Simulation summary

| Crystal | Space group | System | Method | Remark | Theoretical band gap [eV] |
|---|---|---|---|---|---|
| KLi$_2$CuO$_2$ | I4/mmm, No. 139 | - | HSE06 | - | 4.05 |
| Ga2C | P63/mmc | on the lattice of Al2C | mBEEF | doubtful: the gap is so narrow that the bands may be crossed or inverted | 0.02 |
| LaScNi$_2$Ga$_2$ | C2/m, No. 12 | - | HSE12s | - | 0.00 |
| HfNiSi$_4$ | R-3m, No. 166 | with the lattice vectors of TiNiSi$_4$ | HSE06 | - | 0.00 |
| Ga5Sb3Se3 | Pmm2 | - | HSE06 | - | 0.82 |
| CaScPt$_2$Ga$_2$ | P-3m1, No. 164 | - | HSE06 | - | 0.00 |
| Ti$_2$SnO$_6$ | P-31m, No. 162 | - | revTPSS | - | 1.94 |
| Rb$_2$NaAuO | P4/mmm, No. 123 | with the lattice vectors of K$_2$NaAuO | SCAN0 | - | 2.30 |